Computed values

r2SCAN ΔSCF on r2SCAN+rVV10 geometries gives an O atom (in C3H8AlO2; bonded to H and Al; accepting an H bond from O) of the adsorbed product of the step O-AlMe(OiPr)* + H2O → O-Al(OH)(OiPr)* + CH4 (earlier: AlMe2(OiPr) monomer binds at O-H and loses Me as CH4) on hydroxylated hexagonal La2O3(0001), with 10.0 OH per nm² (coverage 0.83 per nm²) (remark: not checked against measurements; one of several forms of this termination; the surface is metastable, as it has a lower form; the product may have lower forms; a little less sure, as it converged slowly) an O 1s binding energy shift relative to O bonded to 2 H in gas-phase H₂O of -4.12 eV and an O 1s BE shift due to final-state effects, referenced to O with 2 bonded H neighbors in H₂O vapor of -2.41 eV.

DFT-r2SCAN predicts that a Ga atom (bonded to 4 O; 2.99 Å from the defect) at interstitial H (charge -1; as H on metal; nearest metals In at 1.8 Å, In at 2.2 Å, In at 2.5 Å, Ga at 3.0 Å and Ga at 3.2 Å) in amorphous In-Ga oxide (In:Ga = 1:1) (remark: not checked against measurements; a learned potential made the glass; usually not the lowest form at this charge; without the cell's charged background, about 0.2 eV higher per unit of positive charge; with the core hole its sign may differ) has a Ga 1s binding energy shift in the initial-state approximation, relative to the Ga mean in the pristine film of 0.08 eV and an initial-state Ga 1s core-level binding energy shift relative to the same atom in the defect-free structure of 0.00 eV.

HISS predicts that Cd_Ga–Cd_Ga in wurtzite GaN (net spin 3 μB at charge +1 and 2 μB at charge 0) (remark: the spin is unsure) has a generalized coordinate change ΔQ, charge states +1/0 of 1.82 amu^½ Å and a largest atomic displacement between the +1 and 0 charge states of 0.11 angstrom.

RPBE//rev-vdW-DF2 predicts that the reaction TaH3Cp2(g) + 3 SiH2Cl2(g) → TaSi2(s) + SiCl2(g) + 5 C2H2(g) + 5/2 H2(g) + 4 HCl(g) (remark: this method missed its lab check, putting depositions too far uphill) has an electronic contribution to the reaction energy of 13.20 eV, a thermodynamic driving force as ΔG of reaction at 200 °C, each gas at 1 bar of 6.55 eV, a thermodynamic driving force as ΔG of reaction at 300 °C, each gas at 1 bar of 5.31 eV and a thermodynamic driving force as ΔG of reaction at 400 °C, each gas at 1 bar of 4.05 eV.

PBEsol on rescaled r2SCAN geometries predicts that the Cu_Al + B_i defect complex in Al (Fm3̄m) (108-site supercell, 3.59 Å apart, sharing 3 host neighbours, B beside 6 Al) (remark: not checked against measurements; may not be converged with the k-mesh) has a binding energy (positive for attraction) of 0.046 eV.

DFT-r2SCAN gives diffusion of the pair of substitutional B and a vacancy on Si sites along the coincidence interface of Si-terminated NiSi2(111) with Ti-terminated TiN(111) (matched at 7:12 surface cells, rotated by 10.9°, TiN strained by -2.8% and -2.8%) (remark: this method missed its lab check; an idealized interface) a defect segregation energy with respect to bulk NiSi₂ (negative = bound) of -0.72 eV.

DFT-r2SCAN predicts that N on O's site next to N on O's site in cubic Sc2O3 (Ia-3) (charge +2, C2 symmetry, local vibrational mode: the only one, mainly a stretch of N-N) (remark: its lab check passed, but had no case like this) has a harmonic vibrational frequency of 1462 cm⁻¹ and a harmonic vibrational wavenumber after double ¹⁴N → ¹⁵N substitution of the defect's two N atoms of 1413 cm⁻¹.

RPBE//rev-vdW-DF2 predicts that the reaction (CH3)3CNH2* → CH3C(CH2)(CH3)NH2* + H* on Ir(111) precovered with 7.8 CO per nm² (1.03 nm² cell) (remark: the layer rearranges into a higher form than its reference, and a lower one may exist) has an E_TS − E(gas-phase reactant) of 2.66 eV and a difference in gas-referenced transition-state energy between the covered and clean surfaces (covered − clean) of 2.18 eV.

HSE06 on r2SCAN geometries predicts that an excess Au atom in non-crystalline Si₃N₄ (charge -1, Fermi level at mid-gap, mean over cells' lowest sites) (remark: not checked against measurements; a learned potential made the glass; the guest binds to a flaw of the glass in some cells) has a solution energy relative to an isolated Au atom of -0.58 eV.

transition-state theory with Eckart tunneling on r2SCAN-D4//ωB97X-D3(BJ) predicts that the gas-phase proton-transfer reaction TaF₄I + HI → TaF₃I₂ + HF (remark: the same calculation in ωB97M-V missed its lab check on rates) has a log10 of the bimolecular rate constant in cm³/(molecule·s) at 100 °C (high-pressure limit) of -17.8, a log10 of the bimolecular rate constant in cm³/(molecule·s) at 200 °C (high-pressure limit) of -16.9, a log10 of the bimolecular rate constant in cm³/(molecule·s) at 300 °C (high-pressure limit) of -16.3 and a log10 of the bimolecular rate constant in cm³/(molecule·s) at 400 °C (high-pressure limit) of -15.8.

r2SCAN+rVV10 with HSE06 band edges gives the Bᵢ defect in orthorhombic Sb₂Se₃ (Pnma) (remark: a lower state may be missing) a highest stable charge state of 3 e and a lowest charge state that is stable of -1 e.

r2SCAN+rVV10 predicts that initially pristine α-Al₂O₃(11̄02) with HF adsorbed at 1.6 nm⁻² (1.22 nm² cell) (remark: from a provisional projection) has a pre-modification mean ICOHP of the back bonds to O that survive, at surface Al that becomes bonded to 1 added F of -5.00 eV and a post-modification mean ICOHP of surviving back bonds to O at surface Al bonded to 1 added F of -4.06 eV.

PBEsol on rescaled r2SCAN geometries gives a freestanding [110]-oriented nanowire, 0.79 nm in diameter, of TaC (Fm3̄m) (14 atoms per repeat, as Ta7C7) (remark: this method missed its lab check on elements' work functions) an electron work function of 4.39 eV.

B3LYP-D4/C-PCM predicts that the intermediate in the aqueous cleavage of the Si-F bond of Si(SiH3)3-F (a cluster model of silicon after a halogen's etch) by water (6 further explicit waters, in pure water, associative path; at this point: adduct) has a Si–O distance to the incoming group of 1.924 angstrom.

DFT-r2SCAN predicts that the Geᵢ defect in ZrSi₂ (Cmcm) (remark: not checked against measurements; it pushes an atom of Si off its site) has a dissolution energy of Ge, referenced to bulk Ge of 3.28 eV.

B2GP-PLYP-D3(BJ)//ωB97X-D3(BJ) predicts that the gas-phase dissociative electron attachment e⁻ + V(NHMe)4 → V(NHMe)3 + NHMe⁻ (remark: not checked against measurements) has a 0 K thermochemical threshold energy of 3.07 eV.

LAK with a full core hole on r2SCAN geometries predicts that an O atom (neighbours Ga at 1.85 Å (which has 4 O), Ga at 1.95 Å (4 O), Ga at 1.97 Å (4 O); 2.09 Å from the defect) at an O vacancy (charge +2; the missing O was bonded to 2 Ga and 1 Zn; nearest metals Ga at 1.9 Å, Zn at 2.3 Å, Ga at 2.6 Å, Zn at 3.2 Å and Zn at 3.2 Å) in amorphous In-Ga-Zn oxide (In:Ga:Zn = 1:2:1) (1 eV broadening, energy scale calibrated to ZnO's measured peak) (remark: such values missed their lab check; a learned potential made the glass) has an oxygen K-edge XAS onset (0.25 Mb cross-section threshold) of 531.82 eV, an O K-edge absorption centroid position in the 528–548 eV window of 538.58 eV, an E_peak (O K-edge XAS, peak 1 of 3) of 534.2 eV, an O K-edge absorption peak energy (2nd of 3 peaks) of 537.2 eV and a photon energy at the 3rd of 3 O K-edge absorption maxima of 541.1 eV.

ωB97M-V/SMD//B3LYP-D4 with no outer waters predicts that the aqueous conversion of [Sc(HSO4)(H2O)6]²⁺ (capped octahedral, singlet, ligand bound by 1 sulfuryl O, protonated at sulfuryl O) to [Sc(HSO4)(H2O)5]²⁺ (pentagonal bipyramidal, singlet, ligand bound by 2 sulfuryl O, protonated at sulfuryl O) (balanced by liquid water; ligand, in any protonation state: sulfate) (remark: not checked against measurements) has a standard ΔG at 25 °C of 4.1 kJ mol⁻¹.

DFT-HSE06 gives interstitial O in amorphous In-Ga oxide (In:Ga = 2:1) (at a site where it rests at charge 0 as a peroxide ion, with O bonded to Ga at 2.07 Å, In at 2.31 Å, In at 2.55 Å, and O bonded to In at 2.14 Å, In at 2.19 Å, Fermi level at the conduction band minimum, against ½O2) (remark: a learned potential made the glass; not checked against measurements, and a related check on crystals missed; one site in one model) an E_form, charge state -2 of -0.68 eV.

HSE06//r2SCAN+rVV10 gives a rearranged form of amorphous InGaZnO4 with OH, after adsorbing 5.2 HCl per nm² (1.16 nm² cell) (remark: a rebuilt layer, which a real surface needn't reach; one patch of a glass that a learned potential made) an E_HOMO of the slab's top half (vs. vacuum level) of -8.18 eV and a conduction band minimum of the slab's upper half relative to vacuum of -3.72 eV.

RPBE on rescaled r2SCAN geometries gives diffusion of interstitial I in RhSi (Pnma) (at rest I takes a site of Si and pushes that atom out) (remark: not checked against measurements; the lowest interstitial has a host atom off its site, which may take a high barrier to reach; the small cell strains the interstitial, raising its energy; the small cell strains the saddle, raising its energy; a lower path may have been missed) a diffusion barrier in the (100) plane without zero-point correction of 2.54 eV and a ZPE-corrected (100) in-plane migration barrier (ZPE from r2SCAN) of 2.53 eV.

rev-vdW-DF2 predicts that the reaction Co(tmeda)Cl2* → Co(tmeda)Cl* + Cl* on Si-terminated CoSi2(111) precovered with 8.1 H per nm² (1.49 nm² cell, tmeda: tetramethylethylenediamine) (remark: this method missed its lab check on clean surfaces' barriers; the layer has a lower arrangement that the search missed; the barrier may be far too high, as the path may not begin at the reactant's lowest pose; the barrier may be far too high, as the top wasn't joined to the reactant; no saddle, as the path falls straight to the products) has a peak energy of the proposed reaction pathway with respect to the gaseous reactant of -2.22 eV.

r2SCAN+rVV10//rev-vdW-DF2 predicts that SiCl₄/CoSi(100) (Co/Si termination, acac precoverage 2.6 × 10¹⁴ cm⁻²) (1.56 nm² cell, acac: acetylacetonate) (remark: the same calculation in rev-vdW-DF2 missed its lab check on clean surfaces; the slab's lower magnetic state isn't used) has an adsorption energy E_ads (negative = bound) of -0.45 eV.

dielectric-dependent range-separated hybrid r2SCAN predicts that the (C_S)_2 complex on adjacent sites across the thickness of a free-standing 2H-MoS₂ single layer (remark: such values missed their lab check) has a (-/2-) CTL above the VBM of 2.43 eV, a (-/2-) CTL below the CBM of 0.32 eV and a Fermi-level position of the -1/-2 charge-state transition, with the vacuum level as zero of -4.22 eV.

RPBE//rev-vdW-DF2 gives the reaction Ir(C2H4)2Cp(g) + 15/7 AlH(CH3)2(g) → IrAl(s) + 8/7 AlCp(g) + 2 C2H4(g) + 25/7 CH4(g) (remark: this method missed its lab check, putting depositions too far uphill) an electronic contribution to the reaction energy of -4.31 eV, a thermodynamic driving force as ΔG of reaction at 200 °C, each gas at 1 bar of -5.94 eV, a thermodynamic driving force as ΔG of reaction at 300 °C, each gas at 1 bar of -6.30 eV and a thermodynamic driving force as ΔG of reaction at 400 °C, each gas at 1 bar of -6.65 eV.

DFT-r2SCAN predicts that Si_N–Hᵢ in β-Si₃N₄ (on the N site with 3 Si neighbours at a mean 1.74 Å, net spin 1 μB at charge -1 and 0 μB at charge -2, in a metastable form at charge -1) (remark: one charge is never the lowest (negative U); the pair isn't bound at some charges; such barriers missed their lab check, and real ones can be far lower) has an electron capture barrier E_b (classical, CCD, initial charge state q = -1) of 0.10 eV, an electron capture barrier from Marcus theory (initial charge state -1) of 0.20 eV and a nonradiative hole capture barrier in the Marcus approximation, charge state -2 before capture of 0.53 eV.

PBE0-D3(BJ)//ωB97X-D3(BJ) gives gas-phase electron-impact dissociative ionization of TeH(hmds) to TeH⁺ + hmds, with 2 electrons outgoing (hmds: bis(trimethylsilyl)amido) (remark: not checked against measurements) a 0 K thermochemical threshold energy of 11.32 eV.

RPBE on rescaled PBEsol geometries predicts that the (30-34) surface of Co (P63/mmc) (unreconstructed, terrace ending in a close pair of planes, vicinal to (10-11), second lowest-energy edge termination in PBEsol, whose least coordinated atom is Co with 7 neighbours) (remark: not checked against measurements) has an electron work function of 4.49 eV. In experiments on Co (hcp, P63/mmc), the work function is 5 eV.

r2SCAN with a full core hole predicts that an O atom (neighbours Zn at 1.92 Å (which has 4 O), Zn at 2.03 Å (5 O), Zn at 2.08 Å (4 O), In at 2.24 Å (6 O)) in amorphous In-Ga-Zn oxide (In:Ga:Zn = 1:3:6) (defect-free, quenched sample 5, 1 eV broadening, energy scale calibrated to ZnO's measured peak) (remark: not checked against measurements; a learned potential made the glass) has an O K-edge XAS peak cross-section (1st of 2 peaks) of 0.98 Mb and an oxygen K-edge photoabsorption cross section at peak 2 of 2 of 1.04 Mb.

PBEsol ΔSCF on HSE06 geometries predicts that an added O atom (bonded to 1 Zn at 1.96 Å, 1 Hf at 2.08 Å and 1 In at 2.12 Å; 0.7 Å into the amorphous HfO2 from the interface) at interstitial O (charge -2; 0.7 Å into the amorphous HfO2 from the interface) in a stack of all-amorphous HfO₂-on-In₃GaZn₂O₈ stack (remark: atoms' shifts narrowly missed their lab check; one small model of the interface; includes a wider rearrangement of the stack) has an O 1s XPS peak shift toward higher binding energy from the average position inside the amorphous HfO₂ before the defect is introduced of -1.32 eV, an initial-state O 1s CLS vs. the mean line of the defect-free a-HfO₂ interior of -1.08 eV and an O 1s binding energy shift arising from final-state effects, relative to the average line inside the amorphous HfO₂ in the absence of the defect of -0.24 eV.

HISS predicts that Ga_Zn–V_O in wurtzite ZnO (net spin 1 μB at charge +2 and 0 μB at charge +1) (remark: one charge is never the lowest (negative U); the pair isn't bound at some charges) has a generalized coordinate change ΔQ, charge states +2/+1 of 5.79 amu^½ Å and a largest atomic displacement between the +2 and +1 charge states of 0.39 angstrom.

HSE06 on r2SCAN geometries predicts that an O atom (bonded to 3 Ga; 2.99 Å from the defect) at an O vacancy with one H 4.3 Å away (charge +1; as H on metal; the missing O was bonded to 1 In and 2 Ga; the metals nearest to the vacant site are Ga at 1.9 Å, In at 2.0 Å, Ga at 2.3 Å, In at 2.9 Å and Ga at 3.5 Å) in a-In-Ga-O (cation ratio In:Ga = 1:2) (remark: such values missed their lab check; a learned potential made the glass) has a ¹⁷O quadrupolar coupling constant C_Q of 5.25 MHz.